Formula, Symmetry, Case, Method, Result
MgZnO2, P3m1, 2 + 2 superlattice, r²SCAN, bulk elastic modulus 137 GPa
Ir4In3Pb3, P2/c, 2 + 2 superlattice, GGA-PBEsol, elastic Debye temperature θ_D 195.6 K
CsAg2IBrCl, Amm2, 1 + 1 superlattice, SevenNet-l3i5 (machine-learned potential), volume 39.2 A^3/atom
MoWRhCo, Pmmm, 1 + 1 superlattice, r²SCAN, calculated energy gap 0.00 eV